{"formula": "rock-salt ScN (001)", "case": "t_film = 11.3 Å", "xc": "r2SCAN+D3(BJ)-ATM", "E_surf [J m⁻²]": 1.58}
{"formula": "silver copper oxide AgCuO2", "sg": "C2/m, #12", "case": "(010) surface, t_film = 4.2 Å", "xc": "DFT-LDA", "remark": "doubtful: it includes the strain energy of another functional's geometry", "E_surf [J m⁻²]": 1.83}
{"formula": "NbWGeSi3 (010)", "sg": "Amm2, #38", "case": "t_film = 4.6 Å", "xc": "MACE-MPA-0 (machine-learned potential)", "E_surf [J m⁻²]": 1.57}
{"formula": "Ti2SiGe (010)", "sg": "P-6m2, #187", "case": "t_film = 3.5 Å", "xc": "DFT (PBEsol)", "E_surf [J m⁻²]": 1.60}
{"formula": "protactinium carbide PaC2", "sg": "I4/mmm, #139", "case": "(001) surface, t_film = 12.2 Å", "xc": "r2SCAN meta-GGA", "E_surf [J m⁻²]": 1.69}
{"formula": "intermetallic Mn2ZnAl (110)", "sg": "P4/mmm, #123", "case": "t_film = 5.7 Å", "xc": "DFT-LDA", "remark": "doubtful: it includes the strain energy of another functional's geometry", "E_surf [J m⁻²]": 2.51}
{"formula": "FeB-type HfSi", "sg": "Pnma", "case": "(001) surface, 5.2 Å film", "xc": "PET-OMat-S (machine-learned potential)", "E_surf [J m⁻²]": 2.21}
{"formula": "intermetallic RhCuAl4 (100)", "sg": "I422, #97", "case": "t_film = 6.0 Å", "xc": "DFT (PBE)", "remark": "doubtful", "E_surf [J m⁻²]": 1.61}
{"formula": "GeSiO4 (010)", "sg": "Cmmm, #65", "case": "t_film = 12.3 Å", "xc": "DFT (PBE)", "remark": "doubtful: it includes the strain energy of another functional's geometry", "E_surf [J m⁻²]": 0.90}
{"formula": "Fe2CoNiB2", "sg": "Fmm2", "case": "(110) surface, 3.6 Å film", "xc": "DFT (PBEsol)", "E_surf [J m⁻²]": 2.80}
{"formula": "Hf2CSi (100)", "sg": "Imm2, #44", "case": "t_film = 9.3 Å", "xc": "r2SCAN meta-GGA", "E_surf [J m⁻²]": 1.81}
{"formula": "zirconium platinum silicide ZrPtSi2", "sg": "Pmc2_1, #26", "case": "(010) surface, t_film = 13.9 Å", "xc": "r2SCAN meta-GGA", "remark": "doubtful: it includes the strain energy of another functional's geometry", "E_surf [J m⁻²]": 2.45}
{"formula": "molybdenum chromium silicide MoCr2Si6", "sg": "C222, #21", "case": "(001) surface, t_film = 12.9 Å", "xc": "PET-OMAD-S (machine-learned potential)", "E_surf [J m⁻²]": 1.93}
{"formula": "palladium selenide Pd7Se2", "sg": "P2_1/c, #14", "case": "(010) surface, t_film = 5.3 Å", "xc": "DFT-LDA", "remark": "doubtful: it includes the strain energy of another functional's geometry", "E_surf [J m⁻²]": 1.34}
{"formula": "LiNbO3-type LiTaO3 (11-20)", "case": "t_film = 10.3 Å", "xc": "DFT (PBE)", "remark": "doubtful: it includes the strain energy of another functional's geometry", "E_surf [J m⁻²]": 1.16}
{"formula": "intermetallic RuCuAl2 (110)", "sg": "P4/mmm, #123", "case": "t_film = 4.3 Å", "xc": "DFT-LDA", "remark": "doubtful: it includes the strain energy of another functional's geometry", "E_surf [J m⁻²]": 2.23}